CaRh2GaSi (#107) was studied in HSE06 hybrid DFT, where its elastic stiffness constant C33 equals 158.0 GPa, its elastic stiffness constant C44 equals 54.54 GPa, its isotropic Poisson ratio (VRH) equals 0.274, its longitudinal sound velocity vl (polycrystalline) equals 5.413 km s⁻¹, its shear sound speed (polycrystalline) equals 3.018 km s⁻¹ and its Debye temperature ΘD from the average sound velocity equals 386.5 K.